Task: estimate the GGA-PBE result for HfMoSe₅ (hafnium molybdenum selenide) [I4mm, #107].
Answer: energy of formation -0.25 eV/atom

Task: estimate the r²SCAN result for AgCuAl₂ intermetallic [P6̄m2, #187].
Answer: volume 14.9 Å³/atom

Task: estimate the GW (G₀W₀@PBEsol) result for LiBaAs (lithium barium arsenide) [P6̄m2, #187] (biaxially strained by +2.4% in the (0001) plane).
Answer: theoretical band gap 0.99 eV

Task: estimate the GGA-PBEsol result for Hg₃P₂ (mercury phosphide) [Ia3̄, #206].
Answer: density of states within about 0.4 eV of the Fermi level 0.152 states/eV per atom

Q: What does GLLB-SC give for Ba1 Hf1 O6 Sn1 Sr1 [F4̄3m, #216] (uniaxial strain ε = +1.5% along [110])?
A: The theoretical band gap is 6.89 eV.

Task: estimate the GGA-PBEsol result for S1 Sb3 Se2 [P3̄m1, #164] (remark: doubtful).
Answer: density of states within about 0.2 eV of the Fermi level 0.449 states/eV per atom

Q: What does GGA-PBEsol give for YScTa₂O₈ (yttrium scandium tantalum oxide) [P2, #3] (biaxially strained by -0.75% in the (010) plane)?
A: The theoretical band gap is 4.12 eV.

Q: What does r²SCAN give for Sr2FeNbO6 [P4/mmm] (remark: not the ground state)?
A: The net moment is 0.48 μB/atom.

Q: What does LDA give for Cl2 I1 K3 [P6̄m2, #187] (at p = 8 GPa)?
A: The mean electron mass is 0.43 m_e.

Q: What does GGA-PBEsol give for Ge8 Si1 Sn1 [Cm, #8] (biaxially strained by +1.5% in the (001) plane)?
A: The energy relative to the unstrained cell is 4.174 meV/atom and the mean in-plane stress, positive in tension is 1.869 GPa.

Task: estimate the r²SCAN result for Cd5MgS5Se [P31m].
Answer: volume 25.5 Å³/atom

Task: estimate the GFN1-xTB (tight binding) result for C8 Pb1 Si7 [P3m1, #156] (at p = 12 GPa).
Answer: theoretical smallest direct gap 2.342 eV